Computed values

Formula & Space group & Functional & Heat of formation [eV/atom] \\
\hline
Ca$_{4}$SbTe$_{2}$Br & Cccm & PBEsol & -1.5 \\
CaAu$_{2}$Zn$_{5}$ & Immm & SevenNet-l3i5 (machine-learned potential) & -0.4 \\